Q: What does ωB97X-D3(BJ) give for the transition state of the gas-phase abstraction reaction between ReF6 and CH3 to give ReF5 and CH3F (triplet channel)?
A: The Re-F distance (breaking bond) is 1.87 Å, the Re-F Mayer bond order (breaking bond) is 0.91, the C-F distance (forming bond) is 2.37 Å and the C-F Mayer bond order (forming bond) is 0.09.